Simulation summary

[SG4] intermetallic ZrMo4 (space group I4/m), (100) surface, t_film = 7.2 Å: density of states within about 0.2 eV of the Fermi level = 0.909 states/eV per atom
[SG4] TiAuZn2 (space group Fm-3m), (110) surface, 8.7 Å film: density of states within about 0.2 eV of the Fermi level = 0.668 states/eV per atom
[HISS] scandium zinc nitride Sc3ZnN (space group Cmcm), (110) surface, t_film = 6.3 Å: density of states within about 0.2 eV of the Fermi level = 0.632 states/eV per atom
[r2SCAN] intermetallic CaIrGaAl (space group R3m), (11-20) surface, t_film = 8.5 Å: density of states within about 0.2 eV of the Fermi level = 0.677 states/eV per atom